LaAs₃O₉ (C222₁), neutral O vacancy defect (site 1 of 5), 26-atom supercell, referenced to the pure elements / PBEsol+D3 (remark: doubtful: it includes the strain energy of another functional's geometry) / formation energy: 2.36 eV
SnSiGe2 (P-4m2), neutral Si interstitial, 32-atom cell, from the pure elements / WC (remark: doubtful: it includes the strain energy of another functional's geometry) / formation energy: 3.01 eV
TiFeO3 (R3c), neutral Ti vacancy, 40-atom cell, from the pure elements / PBE / formation energy: 4.77 eV
RuNiGe4 (R-3m), neutral Ge-on-Ni antisite, 24-atom cell, from the pure elements / PBEsol / formation energy: 1.47 eV
Li₃N (P6/mmm), neutral H in an interstitial position, (0001) biaxial strain ε = +1%, 32-atom cell, Li-rich limit / r²SCAN (remark: doubtful: it includes the strain energy of another functional's geometry) / formation energy: 0.60 eV
ordered Ta₀.₅Nb₀.₅MoAl₆ (Pmmm), neutral Al vacancy defect (site 3 of 6), 32-atom supercell, referenced to the pure elements / PBEsol / formation energy: 1.31 eV
ordered Rb₀.₅Li₀.₅CuTe (P-3m1), neutral Cu vacancy defect, 24-atom supercell, referenced to the pure elements / PBE+D3(BJ) (remark: doubtful: it includes the strain energy of another functional's geometry) / formation energy: -0.12 eV
Ta₂HfMgO₈ (C2), neutral Ta vacancy defect (site 1 of 2), 24-atom supercell, referenced to the pure elements / SevenNet-0 (machine-learned potential) / formation energy: 15.70 eV
ordered Mg₀.₂₅Cd₀.₅Zn₀.₂₅Se (I-4), neutral Mg-on-Zn antisite, 32-atom supercell, referenced to the pure elements / PBEsol+D3 (remark: doubtful: it includes the strain energy of another functional's geometry) / formation energy: -1.52 eV
ordered Ge₀.₅Si₂.₅N₄ (Pm), neutral N vacancy defect (site 2 of 8), 28-atom supercell, referenced to the pure elements / PBE (remark: doubtful) / formation energy: 5.07 eV
GeSiC2 (P3m1), neutral C-on-Si antisite (site 2 of 2), 32-atom cell, from the pure elements / BLYP (remark: doubtful: it includes the strain energy of another functional's geometry) / formation energy: 3.35 eV
ordered Cd₀.₅Zn₀.₅Te (P-4m2), neutral Te-on-Cd antisite, 32-atom supercell, referenced to the pure elements / PBE / formation energy: 2.22 eV